When Ra3Fe2ZrTi2Ge2N6 (space group P4/nmm, No. 129) is calculated with r2SCAN (remark: the magnetic order is undecided), the max. atomic moment is 2.68 μ_B, the magnetisation μ0M is 0.00 T, the abs(P(EF)) is 0.00 % and the energy gain of the FM state over the most stable alternative spin configuration is 0.0 meV per magnetic atom.